PtBaGe$_3$ (space group I4mm), gallium at the germanium position (5-fold site), 1 in 15 / mBEEF (remark: doubtful: it includes the strain energy of another functional's geometry) / substitution energy E$_{sub}$ -0.06 eV
chalcopyrite GaCuTe$_2$, antimony at the gallium position, 1 in 10 / AM05 (remark: doubtful: it includes the strain energy of another functional's geometry) / substitution energy E$_{sub}$ 1.66 eV